r2SCAN on HSE06 geometries gives a complex of nitrogen incorporated on the oxygen sublattice and zirconium incorporated on the lanthanum sublattice in A-type lanthanum(III) oxide (charge +3, spin 1/2, on the O site with 4 La at a mean 2.39 Å, about C1 symmetry) a net unpaired spin on all lanthanum atoms combined of 0.03 electrons, a net unpaired spin on all nitrogen atoms combined of 0.66 electrons, a net unpaired spin on all oxygen atoms combined of 0.31 electrons and a net unpaired spin on all zirconium atoms combined of 0.00 electrons.